Q³ α-cristobalite SiO₂(101) surface (4.9 SiOH nm⁻²), band of the Si-O stretch of OH bonded to Si (mixed with the bend of OH bonded to Hf and Si; motion of the slab's own bonds; 2 modes per cell) at the reacting site after the step Hf-O-H* + Zr(NMe2)4 → Hf-O-Zr(NMe2)3* + HNMe2 (earlier: HfCl4 binds at O-H and loses Cl as HCl, then H2O replaces the grafted group's Cl with OH, releasing HCl (three times)), cell covering 1.6 square nanometres by r2SCAN+rVV10 (remark: such values missed their lab check in r2SCAN+rVV10; the product may have lower forms) → harmonic band position averaged over modes with intensities as weights 998 cm-1, ν̃_harm with H replaced by ²H 930 cm-1
bare Ru(0001) surface, band of the antisymmetric C-H stretch of CH3 bonded to In (4 modes per cell) at the reacting site after the step InMe3 → InMe2* + Me*, cell covering 1.0 square nanometres by PBEsol (remark: such values missed their lab check in r2SCAN+rVV10; the product may have lower forms) → harmonic band position averaged over modes with intensities as weights 3068 cm-1
aminated monoclinic HfO₂(001) with surface densities of 3.8 bridging NH₂/nm² and 3.8 bridging OH/nm², band of the bend of OH bonded to two Hf (the 3rd highest in wavenumber of 3 such; 2 modes per cell) at the reacting site after the step N-H* + HfCl4 → N-HfCl3* + HCl, cell covering 1.1 square nanometres by PBEsol (remark: such values missed their lab check in r2SCAN+rVV10; the product may have lower forms) → harmonic band position averaged over modes with intensities as weights 916 cm-1
4H-carborundum in P6₃mc, complex formed by substitutional magnesium on the silicon site and a carbon-site vacancy, 4H polytype, charge 0, Cs symmetry, local vibrational mode: the 2nd highest of 3, mostly of atoms other than the defect's Mg, in a phonon gap by RPBE at r2SCAN's lattice (remark: its lab check passed, but had no case like this) → vibrational frequency in the harmonic approximation 689 cm-1